DFT results

r²SCAN run on La2CuAgSi2 (lanthanum copper silver silicide) in P-6m2, No. 187 finished: resistivity times mean free path along worst axis = 182 ×10⁻¹⁶ Ω m²
r²SCAN run on ordered Mg0.5Zn0.5Al in I-4m2, No. 119 finished: resistivity times mean free path along worst axis = 7.42 ×10⁻¹⁶ Ω m²
r²SCAN run on intermetallic Ba2Mg6Al in C2/m, No. 12 finished: resistivity times mean free path along worst axis = 24.2 ×10⁻¹⁶ Ω m²
r²SCAN run on Sc6CSe5 in C2/m finished: resistivity times mean free path along worst axis = 20.4 ×10⁻¹⁶ Ω m²
r2SCAN+rVV10 run on TlSe-type In0.5Ga0.5Se in I4/mcm, No. 140 finished: resistivity times mean free path along worst axis = 144 ×10⁻¹⁶ Ω m²
r²SCAN run on La5AuZn4 in P4/mmm finished: resistivity times mean free path along worst axis = 21.6 ×10⁻¹⁶ Ω m², spin polarisation of current = 1 %
r²SCAN run on intermetallic TiCo3Ga2 in P-3m1, No. 164 finished: resistivity times mean free path along worst axis = 32.9 ×10⁻¹⁶ Ω m²
r²SCAN run on Mn2Co2IrPtGa2 in P-4m2 finished: resistivity times mean free path along worst axis = 16.6 ×10⁻¹⁶ Ω m², spin polarisation of current = 68 %
r²SCAN run on intermetallic CoSn4 in P4/mmm, No. 123 finished: resistivity times mean free path along worst axis = 23.2 ×10⁻¹⁶ Ω m²
r²SCAN run on Ac2MgIrO6 (actinium magnesium iridium oxide) in P21/c, No. 14 finished: resistivity times mean free path along worst axis = 310 ×10⁻¹⁶ Ω m², spin polarisation of current = -100 %
r²SCAN run on CaY4Mg5 in P4/mmm finished: resistivity times mean free path along worst axis = 22.3 ×10⁻¹⁶ Ω m², spin polarisation of current = 4 %
r²SCAN run on MoRhSi (molybdenum rhodium silicide) in Pnma, No. 62 finished: resistivity times mean free path along worst axis = 62.8 ×10⁻¹⁶ Ω m²